Simulation summary

compound; system; method; remark; result
gaseous CH2tBu; name: neopentyl radical; PBE0-D3(BJ)//ωB97X-D3(BJ); this method's mean absolute error is over its lab check's limit; adiabatic electron affinity -0.04 eV
gaseous GaMe(OH2); name: aqua(methyl)gallium; PBE0-D3(BJ)//ωB97X-D3(BJ); "not checked against measurements; more diffuse functions might bind the anion more; the ion is at best metastable; a dipole-bound anion wouldn't show in this basis"; adiabatic electron affinity (the anion is in loosely held pieces) 0.16 eV